When ordered Mg0.125Zn0.875S0.75Se0.25 (No. 156) (+3% biaxial strain in the (0001) plane, other dimensions held) is calculated with DFT-r2SCAN, the average electron effective mass is 0.18 mₑ.